First-principles data

Formula & Space group & System & Method & Remark & Voronoi spin population of the atom [electrons] & s-orbital spin population in the atom's PAW sphere [electrons] & net p-electron spin within the atom's projector augmented-wave sphere [electrons] \\
\hline
diamond cubic Si & Fd-3m & Rh on Si's site, charge 0, spin 1/2, about C3v symmetry, nucleus: Si with 4 Si at 2.35 to 2.36 Å, 5.88 Å from the atom with the most spin, mean of 3 alike & HSE & sensitive to the k-mesh & 0.010 & 0.001 & 0.004 \\